Simulation summary

| crystal | case | method | remark | shift in adsorption energy vs. the clean surface (positive if weaker) [eV] |
|---|---|---|---|---|
| Ir(EtCp)(cod) adsorbed on Ir(211) precovered with 7.7 O per nm² | 1.82 nm² cell, cod: 1,5-cyclooctadiene | r²SCAN+rVV10//rev-vdW-DF2 | the same calculation in rev-vdW-DF2 missed its lab check on clean surfaces; an adsorbate's ring lies on the surface, and has nearly left its metal; it binds differently on the clean surface | 2.41 |
| Ru(Me-amd)2(CO)2 adsorbed on Ru(10-15) precovered with 23.6 B per nm² | 1.69 nm² cell, Me-amd: N,N'-dimethylacetamidinate | optB88-vdW//rev-vdW-DF2 | the same calculation in rev-vdW-DF2 missed its lab check on clean surfaces; an adsorbed state may be short-lived; the search may have missed a lower arrangement of the layer; the clean surface was searched harder than the layer; it binds differently on the clean surface | 1.83 |
| Si<sub>3</sub>H<sub>8</sub> on N(CH<sub>3</sub>)<sub>2</sub>-covered, Si-terminated Mo<sub>3</sub>Si(110) (N(CH<sub>3</sub>)<sub>2</sub> coverage 3.7 nm⁻²) | cell cross-section 1.35 nm^2 | RPBE//rev-vdW-DF2 | the same calculation in rev-vdW-DF2 missed its lab check on clean surfaces; the layer rearranges into a higher form than its reference, and a lower one may exist; an adsorbate has partly split; it may split as it lands; the search may have missed a lower arrangement of the layer | 0.79 |
| adsorbed NO on Rh(111) bearing 1.3 preadsorbed 1,1,1,5,5,5-hexafluoroacetylacetonate (hfac) groups per nm² | 1.57 nm² cell, hfac: hexafluoroacetylacetonate | RPBE//rev-vdW-DF2 | the same calculation in rev-vdW-DF2 missed its lab check on clean surfaces; the clean surface's cell may differ in width | 0.10 |
| MoBr<sub>4</sub> adsorbed on the Mo(110) surface precovered with 10.7 × 10^14 CO/cm² | cell cross-section 1.12 nm^2 | r²SCAN+rVV10//rev-vdW-DF2 | the same calculation in rev-vdW-DF2 missed its lab check on clean surfaces; it may split as it lands; a ligand has nearly left the adsorbed molecule; an adsorbed state may be short-lived; it binds differently on the clean surface | 4.84 |